Computed values

Crystal	Space group	Theory	Result
C₆H₁₇Ag₂N₃O₅S₂	P2₁	r2SCAN+rVV10	nearest-neighbour Ag–S distance 2.45 angstrom
CoO₂ (cobalt(IV) oxide)	Pbcn	r2SCAN+U	nearest-neighbour Co–O distance 1.85 angstrom
AcIrZn	P6₃/mmc	r²SCAN	nearest-neighbour Ir–Zn distance 2.54 angstrom; nearest-neighbour Ac–Ir distance 3.30 angstrom
LuGa(BO₃)₂	R3̄	r²SCAN	nearest-neighbour B–O distance 1.38 angstrom; nearest-neighbour Ga–O distance 1.99 angstrom; nearest-neighbour Lu–O distance 2.24 angstrom
C18H32CdN6O8	C2	r2SCAN+rVV10	nearest-neighbour N–H distance 1.01 angstrom; nearest-neighbour H–C distance 1.09 angstrom; nearest-neighbour C–O distance 1.23 angstrom; nearest-neighbour Cd–O distance 2.24 angstrom
Cs₂FeSnBr₆	Immm	r2SCAN+U+rVV10	nearest-neighbour Fe–Br distance 2.62 angstrom; nearest-neighbour Sn–Br distance 2.90 angstrom; nearest-neighbour Cs–Br distance 3.90 angstrom
Sr2Ir5Ge4	Fmmm	r²SCAN	nearest-neighbour Ir–Ge distance 2.44 angstrom; nearest-neighbour Sr–Ge distance 3.31 angstrom
MgAuZn4	Cmcm	r²SCAN	Zn–Zn nearest-neighbor distance 2.59 angstrom; nearest-neighbour Au–Zn distance 2.62 angstrom; nearest-neighbour Mg–Zn distance 2.71 angstrom
CsAgAl₂Br₈	P3̄	r2SCAN+rVV10	nearest-neighbour Al–Br distance 2.31 angstrom; nearest-neighbour Ag–Br distance 2.86 angstrom; nearest-neighbour Cs–Br distance 3.88 angstrom
C₂H₆AlF₄N₅	Fdd2	r2SCAN+rVV10	nearest-neighbour N–H distance 1.01 angstrom; nearest-neighbour C–N distance 1.32 angstrom; nearest-neighbour H–F distance 1.58 angstrom; nearest-neighbour Al–F distance 1.73 angstrom
Fe3GaN	Cmcm	r²SCAN	nearest-neighbour Fe–N distance 1.96 angstrom; nearest-neighbour Fe–Ga distance 2.43 angstrom
RbIrPoO₆	P312	r²SCAN	nearest-neighbour Ir–O distance 1.93 angstrom; nearest-neighbour Po–O distance 2.14 angstrom; nearest-neighbour Rb–O distance 2.89 angstrom